Calculated properties

formula; case; method; remark; segregation energy from a substitutional site in bulk Mo (negative if bound) (most stable site) [eV]
Nb at the Σ7 (321)[-111] symmetric tilt grain boundary in bcc Mo; one solute atom per 0.93 nm²; RPBE; the same calculation in r2SCAN missed its lab check; -0.24